{"compound": "Ca3PbSe4", "space_group": "Pm-3m", "method": "Boltzmann equation in r2SCAN+rVV10", "Wigner coherence term as a fraction of the total lattice thermal conductivity at 300 K (r2SCAN, Boltzmann transport) [%]": 2.94, "ratio of maximum to minimum directional lattice thermal conductivity at 300 K from the Boltzmann transport equation with the r2SCAN functional": 1.00, "300 K lattice thermal conductivity (LTC) in the lowest-κ direction from r2SCAN Boltzmann transport calculations [W/mK]": 7.34, "average phonon linewidth-to-frequency ratio at 300 K from the Boltzmann transport equation with r2SCAN [%]": 1.33, "lattice thermal conductivity (κxx + κyy + κzz)/3 at 300 K (r2SCAN, BTE) [W/mK]": 7.34}
{"compound": "CaO4Sc2", "space_group": "Cmcm", "method": "Boltzmann equation in r2SCAN", "Wigner coherence term as a fraction of the total lattice thermal conductivity at 300 K (r2SCAN, Boltzmann transport) [%]": 5.19, "ratio of the largest to the smallest principal lattice thermal conductivity at 300 K calculated with r2SCAN": 1.62, "lattice thermal conductivity along the least conductive direction at 300 K (r2SCAN) [W/mK]": 8.48, "mean fractional phonon linewidth ⟨Γ/ω⟩ at T = 300 K from r²SCAN [%]": 1.6, "lattice thermal conductivity (κxx + κyy + κzz)/3 at 300 K (r2SCAN, BTE) [W/mK]": 10.81}
{"compound": "AlO6Y3", "space_group": "Cmc2_1", "method": "Boltzmann equation in r2SCAN", "Wigner coherence term as a fraction of the total lattice thermal conductivity at 300 K (r2SCAN, Boltzmann transport) [%]": 8.00, "mean fractional phonon linewidth ⟨Γ/ω⟩ at T = 300 K from r²SCAN [%]": 1.8}
{"compound": "BaOTeZn", "space_group": "P6_3mc", "method": "Boltzmann equation in r2SCAN", "Wigner coherence term as a fraction of the total lattice thermal conductivity at 300 K (r2SCAN, Boltzmann transport) [%]": 1.30, "ratio of maximum to minimum directional lattice thermal conductivity at 300 K from the Boltzmann transport equation with the r2SCAN functional": 2.38, "300 K lattice thermal conductivity (LTC) in the lowest-κ direction from r2SCAN Boltzmann transport calculations [W/mK]": 2.25, "average phonon linewidth-to-frequency ratio at 300 K from the Boltzmann transport equation with r2SCAN [%]": 2.04, "isotropic average of the lattice thermal conductivity at 300 K at the r2SCAN level [W/mK]": 4.32}
{"compound": "BaTe3", "space_group": "P-42_1m", "method": "Boltzmann equation in r2SCAN", "Wigner coherence term as a fraction of the total lattice thermal conductivity at 300 K (r2SCAN, Boltzmann transport) [%]": 13.30, "ratio of maximum to minimum directional lattice thermal conductivity at 300 K from the Boltzmann transport equation with the r2SCAN functional": 1.17, "300 K lattice thermal conductivity (LTC) in the lowest-κ direction from r2SCAN Boltzmann transport calculations [W/mK]": 0.59, "average phonon linewidth-to-frequency ratio at 300 K from the Boltzmann transport equation with r2SCAN [%]": 3.67, "lattice thermal conductivity (κxx + κyy + κzz)/3 at 300 K (r2SCAN, BTE) [W/mK]": 0.62, "isotropically averaged lattice contribution to the thermal conductivity for a crystallite size of 20 nm at 300 K (DFT, r2SCAN) [W/mK]": 0.418}
{"compound": "BaO5Ti2", "space_group": "Pnma", "expt.": "BaO5Ti2 (C2): thermal conductivity 0.0302 W/(cm K), or 3.02 W/(m K) (328.3 K)", "method": "Boltzmann equation in r2SCAN", "Wigner coherence term as a fraction of the total lattice thermal conductivity at 300 K (r2SCAN, Boltzmann transport) [%]": 13.63, "ratio of maximum to minimum directional lattice thermal conductivity at 300 K from the Boltzmann transport equation with the r2SCAN functional": 2.00, "lattice thermal conductivity along the least conductive direction at 300 K (r2SCAN) [W/mK]": 2.67, "average phonon linewidth-to-frequency ratio at 300 K from the Boltzmann transport equation with r2SCAN [%]": 2.48, "lattice thermal conductivity (κxx + κyy + κzz)/3 at 300 K (r2SCAN, BTE) [W/mK]": 3.85}
{"compound": "Ge3Te4", "space_group": "R-3m", "method": "Boltzmann equation in r2SCAN+rVV10", "Wigner coherence term as a fraction of the total lattice thermal conductivity at 300 K (r2SCAN, Boltzmann transport) [%]": 8.71, "mode-averaged phonon linewidth normalized by frequency at 300 K in r2SCAN with van der Waals corrections [%]": 2.6}
{"compound": "Mn2Mo3O8", "space_group": "P6_3mc", "method": "Boltzmann equation in r2SCAN", "Wigner coherence term as a fraction of the total lattice thermal conductivity at 300 K (r2SCAN, Boltzmann transport) [%]": 2.94, "average phonon linewidth-to-frequency ratio at 300 K from the Boltzmann transport equation with r2SCAN [%]": 1.24}
{"compound": "Cd2CuGaTe4", "space_group": "I-42m", "method": "Boltzmann equation in r2SCAN", "Wigner coherence term as a fraction of the total lattice thermal conductivity at 300 K (r2SCAN, Boltzmann transport) [%]": 2.00, "ratio of maximum to minimum directional lattice thermal conductivity at 300 K from the Boltzmann transport equation with the r2SCAN functional": 1.10, "300 K lattice thermal conductivity (LTC) in the lowest-κ direction from r2SCAN Boltzmann transport calculations [W/mK]": 4.11, "average phonon linewidth-to-frequency ratio at 300 K from the Boltzmann transport equation with r2SCAN [%]": 1.70, "isotropic average of the lattice thermal conductivity at 300 K at the r2SCAN level [W/mK]": 4.4}
{"compound": "Ruddlesden–Popper O7Sr3Ti2", "space_group": "I4/mmm", "method": "Boltzmann equation in r2SCAN", "Wigner coherence term as a fraction of the total lattice thermal conductivity at 300 K (r2SCAN, Boltzmann transport) [%]": 17.42, "ratio of maximum to minimum directional lattice thermal conductivity at 300 K from the Boltzmann transport equation with the r2SCAN functional": 1.95, "300 K lattice thermal conductivity (LTC) in the lowest-κ direction from r2SCAN Boltzmann transport calculations [W/mK]": 2.91, "mean fractional phonon linewidth ⟨Γ/ω⟩ at T = 300 K from r²SCAN [%]": 4.2, "lattice thermal conductivity (κxx + κyy + κzz)/3 at 300 K (r2SCAN, BTE) [W/mK]": 4.76}